DFT results

[GGA-PBEsol] CsTl2TaO4 (Cm): average ε∞ = 4.143, zero-frequency electronic refractive index (directional average) = 2.035